## Mg10TlCd in C2
PBE results
volume per atom: 22.8 Å3/atom

## Al₂SeS in P3m1, under biaxial strain of +1.6% in the (0001) plane
LDA results
volume per atom: 22.7 Å3/atom